{"formula": "perovskite SrHfO3 with 4 Sr replaced by Ca in a supercell of 8 formula units", "case": "one quasi-random cell, stress-free, space group Pm, pseudocubic axes a ≤ b ≤ c", "xc": "DFT-LDA", "remark": "the same calculation in r2SCAN+rVV10 missed its lab check; the perovskite cell's tilts and polarity may come from its cation order", "a-axis soft-mode frequency [cm-1]": 124, "frequency of the b-polarised soft phonon [cm-1]": 190, "wavenumber of the soft transverse optical phonon polarised along c [cm-1]": 249, "relative contribution of the soft mode to the lattice dielectric constant along a": 0.11, "soft-mode share of the b-axis lattice permittivity": 0.12, "c-axis soft-mode contribution normalized to the c-axis ionic dielectric constant": 0.20}